Simulation summary

compound & symmetry & observed & theory & shear modulus [GPa] & Young's modulus [GPa] & Poisson ratio & density [g/cm³] & hydrostatic bulk modulus [GPa] & universal anisotropy index \\
\hline
monoclinic Rh4GeSi3 & #6 & - & r2SCAN & 94.1 & 244 & 0.30 & 8.43 & 192 & 0.75 \\
monoclinic ThCu2Ba2Se5 & #12 & - & r²SCAN+rVV10 & 27.5 & 69.7 & 0.27 & 6.50 & 49.3 & 0.58 \\
orthorhombic Sn2TeS & #26 & - & r²SCAN+rVV10 & 18.8 & 46.5 & 0.24 & 5.71 & 27.8 & 1.4 \\
orthorhombic TiK2O3 & #63 & density 3.1 g/cm³ & r2SCAN & 28.0 & 73.0 & 0.30 & 3.04 & 60.4 & 2.0 \\
Ta3S2 & I4/mmm & - & r²SCAN+rVV10 & 63.6 & 151 & 0.19 & 11.6 & 47.0 & 5.0 \\
rhombohedral Rh8Y3Ca & #160 & - & r2SCAN & 63.9 & 169 & 0.32 & 8.90 & 159 & 0.30 \\
monoclinic SnSrO3 & #12 & SnSrO3 (perovskite, Pnma): density 6.434 g/cm³ (from unit-cell volume) & r2SCAN & 38.6 & 104 & 0.35 & 5.67 & 111 & 3.5 \\
Pd2InGe & P21/m & - & r2SCAN & 29.5 & 81.6 & 0.38 & 9.14 & 114 & 2.6 \\
Hf6FeCo & Amm2 & - & r2SCAN & 42.8 & 115 & 0.34 & 12.8 & 116 & 0.91 \\
triclinic C10H14MnO9 & #2 & - & r²SCAN+rVV10 & 12.9 & 33.2 & 0.29 & 1.90 & 21.4 & 3.5 \\
trigonal Nb4Sr5O15 & #164 & Nb4Sr5O15 (phase not stated): density 5.49 g/cm³ (from XRD lattice parameters) & r2SCAN & 57.3 & 150 & 0.31 & 5.45 & 132 & 0.88 \\
Sr3Pd2Ge4 & C2/m & - & r2SCAN & 31.4 & 80.5 & 0.28 & 5.74 & 58.8 & 0.43 \\
Mg2As2O5 & P-1 & - & r2SCAN & 34.4 & 85.6 & 0.24 & 3.92 & 48.7 & 1.3 \\
monoclinic C2H3CuN4S & #14 & - & r²SCAN+rVV10 & 15.1 & 38.5 & 0.28 & 2.56 & 24.0 & 1.8 \\
rhombohedral Al12GaZn6 & #148 & - & r2SCAN & 32.4 & 86.7 & 0.34 & 4.39 & 88.5 & 0.04 \\
Sc4Te5Se & C2/m & - & r²SCAN+rVV10 & 25.6 & 63.9 & 0.25 & 5.23 & 41.8 & 0.26 \\
cubic Sc4Au3LaO12 & #204 & - & r2SCAN & 91.1 & 235 & 0.29 & 7.58 & 189 & 0.00 \\
tetragonal CuYCa2 & #99 & - & r2SCAN & 18.9 & 47.2 & 0.25 & 3.17 & 31.4 & 0.34 \\
orthorhombic Fe3Hf2Si4 & #64 & - & r2SCAN & 95.8 & 244 & 0.28 & 8.76 & 180 & 0.43 \\
hexagonal BaAs2O6 & #193 & - & r2SCAN & 56.7 & 147 & 0.29 & 5.23 & 114 & 0.73 \\
V2RuN & R3m & - & r2SCAN & 132 & 344 & 0.30 & 8.11 & 288 & 0.44 \\
Au5Zn & P4/mmm & - & r2SCAN & 18.7 & 53.9 & 0.44 & 17.2 & 147 & 1.5 \\
tetragonal Fe2Ba2OS2F2 & #139 & - & r2SCAN & 39.1 & 99.9 & 0.28 & 5.17 & 73.5 & 0.22 \\
hexagonal GaCu2Sc & #194 & - & r2SCAN & 59.2 & 152 & 0.28 & 6.65 & 115 & 0.09 \\
orthorhombic Nb14Ba4O23 & #65 & - & r2SCAN & 98.2 & 250 & 0.27 & 6.83 & 179 & 0.51 \\
orthorhombic AuAg2La3 & #65 & - & r2SCAN & 17.3 & 47.3 & 0.37 & 8.37 & 60.5 & 0.20 \\
orthorhombic CaSr & #59 & - & r2SCAN & 7.2 & 18.5 & 0.29 & 2.14 & 14.4 & 5.8 \\
monoclinic PtNiZr2 & #11 & - & r2SCAN & 47.5 & 130 & 0.37 & 10.1 & 161 & 2.2 \\
Ba6YCu3O11 & Cm & - & r2SCAN & 36.0 & 94.4 & 0.31 & 5.99 & 79.7 & 0.80 \\
Ba3Ga2SnGe & Imm2 & - & r2SCAN & 23.2 & 56.9 & 0.23 & 5.31 & 34.8 & 0.36 \\
hexagonal Ru3LaB2 & #191 & - & r2SCAN & 103 & 268 & 0.30 & 9.46 & 222 & 0.03 \\
Rb2FeF5 & Pnma & - & r²SCAN+U & 21.0 & 52.9 & 0.26 & 4.07 & 36.4 & 0.07 \\